Simulation summary

Q: What does r2SCAN ΔSCF on r2SCAN+rVV10 geometries give for an N atom (in C6H18N3Sn; bonded to 2 C and Sn; accepting an H bond from N; one of 3 alike) of the adsorbed product of the step N-H* + Sn(NMe2)4 → N-Sn(NMe2)3* + HNMe2 on β-Si3N4(0001) (6.0 NH2/nm², 6.0 NH/nm²) (coverage 0.67 × 10¹⁴ cm⁻²) (remark: its lab check passed, but had no case like this; the product may have lower forms)?
A: The EB(N 1s) (adsorbate-free surface E_vac = 0, calibrated to one experimental line) is 402.40 eV, the N 1s relative binding energy (substrate line set to zero) is 1.98 eV, the N 1s CLS in the initial-state approximation, relative to the substrate peak is 1.69 eV and the N 1s final-state shift vs. the substrate line is 0.29 eV.

Q: What does PBEsol (partly with r2SCAN force constants) + T-matrix and Boltzmann transport give for interstitial Fe in rutile SnO2 (P42/mnm) (charge +3, 5 unpaired electrons, no free-carrier scattering, 1e20 defects/cm³, averaged over directions) (remark: the same calculation in r2SCAN missed its lab check on dopants that give free carriers; the defect's scattering is probably a little low; leaves out scattering by the defect's spin or reorientation; rough, as an atom is too loosely held to be harmonic)?
A: The κL at 200 K is 30.5 W/(m K), the κL at 400 K is 17.5 W/(m K) and the κL at 600 K is 12.5 W/(m K).

Q: What does B3LYP-D4/C-PCM give for the second intermediate in the aqueous cleavage of the Si-N bond of SiF3-NHSiH3 (a cluster model of silicon nitride) by water (helped by F⁻) (3 further explicit waters, etchant at 1 mol/L, associative path; at this point: adduct)?
A: The length of the Si–N bond to the leaving group is 1.817 angstrom, the d(Si–O) of the new bond is 1.940 angstrom and the angle between the newly formed bond and the leaving-group bond is 90 deg.

Q: What does r²SCAN give for the H–N complex (H_i–N_O) in monoclinic hafnia (#14) (charge +2, at a 3-fold site of O, C1 symmetry, atom: the defect's H, with 1 N as neighbours)?
A: The H···O distance to the nearest acceptor that the N–H bond points toward is 2.12 angstrom, the donor–acceptor distance d(N···O) for the closest acceptor faced by N–H is 2.65 angstrom and the N–H···O bond angle for the closest acceptor that N–H points towards is 111 deg.

Q: What does harmonic transition-state theory on RPBE//rev-vdW-DF2 give for the reaction Mo(HF)NF* → MoNF* + HF* on Mo/N-terminated β-Mo2N(001) (remark: a lower minimum than the products' lies just after the saddle; no saddle, as the path falls straight to the products)?
A: The log10 of the site-normalized backward rate constant in s⁻¹ at unit coverages, 300 °C is 9.2.

Task: estimate the scalar-relativistic r2SCAN result for an isolated pair of neutral Zn and Se atoms (lowest electronic state found).
Answer: energy of the next electron configuration found above the lowest at 0.45 Å separation 0.28 eV, energy of the next electron configuration found above the lowest at 0.5 Å separation 0.34 eV, energy of the next electron configuration found above the lowest at 0.6 Å separation 0.73 eV, energy of the next electron configuration found above the lowest at 2 Å separation 0.74 eV and energy of the next electron configuration found above the lowest at 2.2 Å separation 0.23 eV

Task: estimate the LAK on r2SCAN geometries result for an O atom (bonded to 1 In, 1 Ga and 1 Zn; 2.78 Å from the defect) at interstitial H (charge -1; as H on metal; nearest metals Zn at 1.7 Å, In at 1.8 Å, Zn at 2.9 Å, In at 3.2 Å and Ga at 3.3 Å) in amorphous InGaZnO4 of low density (4.75 g/cm³) (remark: such values missed their lab check; a learned potential made the glass; usually not the lowest form at this charge).
Answer: ¹⁷O C_Q 4.55 MHz

Q: What does PBE0-D3(BJ)/SMD//B3LYP-D4 give for the aqueous cleavage of the Si-O bond of SiH3-OH by H3PO4 (3 further explicit waters, etchant at 1 mol/L, associative path) (remark: this method missed its lab check)?
A: The ΔG‡ at 25 °C (maximum rise in G from the reactants or any prior minimum) is 54.8 kJ/mol and the log10 of the Eyring rate constant per bond (s⁻¹) at 25 °C and 1 M etchant is 3.2.

Q: What does rev-vdW-DF2 give for O_ad on Al3Ti(110) (Al termination) (weakest-bound O at 5.7 atoms/nm² (4/cell), most stable site, others still adsorbed) (remark: metastable, as a structure with another adatom moved lies lower)?
A: The maximum displacement of a substrate atom due to all O atoms in the supercell is 0.30 angstrom and the total host strain energy E_strain from all O atoms in the cell is 0.75 eV.

Task: estimate the RPBE//r2SCAN+rVV10 result for the reaction SiH4(g) → SiH3* + H* (dissociative adsorption) at the two atoms of one dimer (bare Ge and bare Ge) on Ge(001)-(2×1) with all other surface sites capped by Cl (2.56 nm² surface cell) (remark: r2SCAN+rVV10 missed its lab check on barriers).
Answer: ETS relative to separated reactants 0.68 eV and reverse activation energy 1.54 eV

Task: estimate the r2SCAN+rVV10 result for the reaction O-AlMe(OiPr)* + H2O → O-Al(OH)(OiPr)* + CH4 (co-reactant's ligand exchange; following O-H* + AlMe2(OiPr) → O-AlMe(OiPr)* + CH4; the grafted Al is bonded to one O and one OH of the surface) on α-cristobalite SiO2(101) with 4.9 single silanols per nm² (1.63 nm² cell).
Answer: ZPE(TS) − ZPE(adsorbed state) -0.11 eV, ZPE correction to the apparent activation barrier, measured from the separated reactants -0.01 eV, zero-point vibrational contribution to ΔE_ads in the pre-reaction state 0.10 eV and zero-point vibrational contribution to the energy of reaction, from isolated reactants to isolated products 0.04 eV

Q: What does r2SCAN with semicore states give for an O atom (bonded to 3 In and 1 Zn at 2.07 to 2.24 Å) in amorphous ternary oxide containing indium and zinc in a mole ratio of 2 to 1 (melt-quench model no. 1, without defects) (remark: such values missed their lab check; a learned potential made the glass)?
A: The ¹⁷O C_Q is -1.43 MHz.

Q: What does optB88-vdW//rev-vdW-DF2 give for Al(CH3)2Cl adsorbed on Ni(111) (remark: the same calculation in rev-vdW-DF2 missed its lab check; a bond is so stretched that an adsorbate may be little more than its pieces; a pose with a barely broken bond is lower; some starts fell apart, so it may be short-lived)?
A: The E_ads (negative if bound) is -1.47 eV and the formation energy referenced to solid Al and gas-phase CH4, HCl and H2 is -1.54 eV.

Q: What does r2SCAN with semicore states give for an O atom (bonded to 1 Ga and 3 Zn at 1.91 to 2.11 Å) in amorphous 1:3:6 indium-gallium-zinc oxide (melt-quench model no. 4, without defects) (remark: such values missed their lab check; a learned potential made the glass)?
A: The ¹⁷O C_Q is -2.78 MHz.

Q: What does PBEsol on HSE06 geometries give for the vacancy–F complex (V_N–F_O) in sinoite (disilicon dinitride oxide) (charge +1, spin 1/2, about C1 symmetry, nucleus: Si with 2 N at 1.72 to 1.73 Å, 2.65 Å from the atom with the most spin) (remark: this charge is never the stable one)?
A: The Voronoi spin population of the atom is 0.196 electrons.

Q: What does harmonic transition-state theory on optB88-vdW//rev-vdW-DF2 give for the reaction SiF2(CH3)2* → SiF2CH3* + CH3* on W(110) (remark: the same calculation in rev-vdW-DF2 missed its lab check on barriers; the saddle is mainly another motion than the bond's breaking)?
A: The decadic logarithm of the forward rate coefficient in s⁻¹ at 200 °C is 3.4, the decadic logarithm of the forward rate coefficient in s⁻¹ at 300 °C is 4.7, the decadic logarithm of the forward rate coefficient in s⁻¹ at 400 °C is 5.7, the log10 of the site-normalized backward rate constant in s⁻¹ at unit coverages, 300 °C is -2.4 and the base-10 logarithm of the reactive sticking coefficient at 300 °C is -7.0.

Task: estimate the LAK on r2SCAN geometries result for an O vacancy holding one H (charge 0; as H on metal; the missing O was bonded to 4 Zn; nearest metals Zn at 1.8 Å, Zn at 1.8 Å, Zn at 2.2 Å, Zn at 2.7 Å and Zn at 3.3 Å) in amorphous ternary oxide containing gallium and zinc in a mole ratio of 1 to 5 (remark: not checked against measurements; a learned potential made the glass; it may ionize in a larger cell; this form is never the stable one in HSE06).
Answer: overall ESR hyperfine broadening from In, Ga and H nuclei (standard deviation σ) 4.0 mT, rms width of the whole ESR spectrum from In, Ga and H hyperfine coupling with the dominant nucleus omitted 0.7 mT and spin-density participation ratio normalised to a cell of about 150 atoms 0.053

Q: What does ωB97M(2) with measured sublimation enthalpies and rev-vdW-DF2's formation energy of the solid give for the reaction 3 Mo(C6H6)2(g) + 6 SiH2I2(g) → Mo3Si(s) + 6 C6H6(g) + SiI4(g) + 4 SiI2(g) + 6 H2(g) (remark: the same calculation in ωB97M-V missed its lab check)?
A: The reaction enthalpy ΔH at T = 298 K is 0.59 eV.

Q: What does transition-state theory on rev-vdW-DF2//r2SCAN+rVV10 give for the reaction HfCp(NMe2)3 → Hf(C5H5)(NMe2)2* + NMe2* (HfCp(NMe2)3 = (cyclopentadienyl)tris(dimethylamido)hafnium) on Mo(110) (clean surface) (1.12 nm² periodic slab, gas held at 10 Pa) (remark: this method missed its lab check on sticking probabilities; crowded by its periodic images; with estimated vibrations)?
A: The lg(r_net / s⁻¹) per site, competing pathways excluded, T = 150 °C is 4.1, the lg(r_net / s⁻¹) per site, competing pathways excluded, T = 250 °C is 4.0, the lg(r_net / s⁻¹) per site, competing pathways excluded, T = 350 °C is 3.7 and the lg(r_net / s⁻¹) per site, competing pathways excluded, T = 450 °C is 3.3.

Task: estimate the r²SCAN result for a vacant oxygen site near the boundary between amorphous Al2O3 and the (-201) face of β-phase Ga2O3 (0.7 Å into the amorphous Al2O3 from interface 2, total charge 0, reaction: the O vacancy + H2 → 2 H on its cations) (remark: one path at one site in one model; not checked against measurements).
Answer: EIS relative to neutral site + H2(g) 1.65 eV, transition-state energy, ETS, with the bare neutral site and H2 in the gas phase as the energy zero 1.90 eV and relative energy of the final state (zero: separated neutral site and H2 gas molecule) 0.11 eV

Task: estimate the HSE06 result for interstitial hydrogen close to the interface of o-Hf0.5Zr0.5O2(100) with amorphous SiO2 (4.1 Å into the orthorhombic Hf0.5Zr0.5O2 from interface 1, bonded to 1 O at charge +1, bonded to 1 Hf + 1 Zr at charge -1) (remark: one site in one model; a metastable level; the H stays a proton, with its electrons on the stack's own atoms; this method missed its lab check; includes rebonding).
Answer: vertical level above valence band of orthorhombic Hf0.5Zr0.5O2 (charge -1 to 0) 0.55 eV, Franck-Condon relaxation energy in charge state 0 after the vertical transition from -1 2.09 eV and total mass-weighted displacement, 0/-1 8.0 amu^½ Å

Q: What does RPBE//rev-vdW-DF2 give for cyclo[C(CH3)(SiCl3)CHCHCHCH]* decomposition to adsorbed methylcyclopentadienyl and SiCl3* over Si-terminated PtSi(011) (indexed with b < a < c) (remark: further bonds break past the saddle)?
A: The activation energy from the adsorbed reactant is 1.87 eV and the transition-state energy referenced to the vapour-phase reactant is 1.50 eV.

Task: estimate the optB88-vdW//r2SCAN+rVV10 result for the reaction Hf(NMe2)4 → C8H23HfN4* + H* (by C-H scission; Hf(NMe2)4 = tetrakis(dimethylamido)hafnium) at a full inhibitor layer of 2,2,6,6-tetramethyl-3,5-heptanedione (enol) (bound by Hthd → C11H19O2* + ½ H2; 1.3 per nm²) on Cu(111) (clean surface) (1.48 nm² supercell) (remark: not checked against measurements; the inhibitors move aside, over an unknown barrier).
Answer: ETS relative to the separated reactants -0.18 eV, ΔE‡ (from the adsorbed state) 1.11 eV and energy change of reaction from isolated reactants to adsorbed products -0.40 eV

Q: What does PBE0-D3(BJ)/SMD//B3LYP-D4 with no outer waters give for the aqueous conversion of [HfCl2(OH)3(H2O)]⁻ (octahedral, singlet) to [HfCl2(OH)3]⁻ (trigonal bipyramidal, singlet) (balanced by liquid water) (remark: not checked against measurements)?
A: The standard Gibbs free energy change at 25 °C is 13.2 kJ/mol.

Q: What does detailed balance with unit sticking on optB88-vdW//rev-vdW-DF2 give for the cyclo[CH(CH2CH3)CH2CH2CH2CH2] surface species on cobalt (0001) (remark: the same calculation in rev-vdW-DF2 missed its lab check on binding energies)?
A: The log10 of the desorption rate constant in s⁻¹ at 200 °C is 7.7, the log10 of the desorption rate constant in s⁻¹ at 300 °C is 9.2 and the log10 of the desorption rate constant in s⁻¹ at 400 °C is 10.3.

Q: What does rev-vdW-DF2 give for the N-transfer step from adsorbed CH2N to the Rh(111) surface, CH2N* → CH2* + N* (remark: this method missed its lab check)?
A: The activation energy from the adsorbed reactant is 1.52 eV.

Task: estimate the DD-RSH-CAM result for Si at the Al position in YAG garnet (Wyckoff position 24d, coordinated by 4 O at an average distance of 1.77 Å).
Answer: nearest-neighbor Si-O distance (charge state +1) 1.63 angstrom, silicon displacement from the lattice site in the +1 charge state 0.00 angstrom, nearest-neighbor Si-O distance (charge state 0) 1.62 angstrom and silicon displacement from the lattice site in the 0 charge state 0.02 angstrom

Q: What does r2SCAN+rVV10 give for Hf/C co-substituted wurtzite Al0.75Sc0.25N (4.17% of cation sites Hf, 4.17% of anion sites C) (fully relaxed Al34Sc12Hf2C2N46 supercell, one special quasi-random structure)?
A: The density is 3.757 g/cm^3, the effective polar phonon frequency perpendicular to the c axis is 623 cm-1 and the effective polar phonon frequency for E ∥ c is 484 cm-1.

Task: estimate the r2SCAN+rVV10 result for a single Xe atom on freestanding graphene with one O-substituted nanopore (six-carbon ring removed, all 6 rim C atoms replaced) (remark: r2SCAN+rVV10 missed its lab check on the few such cases measured).
Answer: permeation transition-state energy relative to the gas phase 1.44 eV, E_ads (physisorption, negative = bound) -0.181 eV and through-plane migration barrier (physisorbed state → TS) 1.62 eV

Q: What does transition-state theory on optB88-vdW//r2SCAN+rVV10 give for the reaction C2H3O2* → CH3* + CO2 at a full inhibitor layer of acetic acid (bound by AcOH → C2H3O2* + ½ H2; 5.6 per nm²) on clean TiN(100) (1.78 nm² supercell) (remark: r2SCAN+rVV10 missed its lab check on layers' densities and losses; a higher saddle may lie on the way; with estimated vibrations)?
A: The Arrhenius activation energy Ea,f of the forward step, T = 250 °C is 2.48 eV, the lg(k_forward/s⁻¹) at 250 °C is -10.6 and the log10 kr (reverse reaction, kr in s⁻¹) at 250 °C is 9.4.

Q: What does r2SCAN+rVV10 give for W4 cluster adsorbed on clean TiC(100) (energetically best mounded or standing shape)?
A: The shortest W-W internuclear distance in the cluster is 2.40 angstrom, the shortest distance to a surface C atom is 1.95 angstrom, the qB(cluster) is 0.85 e, the Σm_Hirshfeld over the cluster atoms (spin only) is 0.9 μ_B and the energy to detach the cluster from the support with its shape held frozen (positive if bound) is 9.43 eV.

Q: What does ωB97M-V//ωB97X-D3(BJ) give for the gas-phase dissociative ionization e⁻ + TaHF2 → TaF2⁺ + H + 2 e⁻ (remark: not checked against measurements; a ground state's spin is unsure)?
A: The 0 K thermochemical limit for the reaction is 11.23 eV.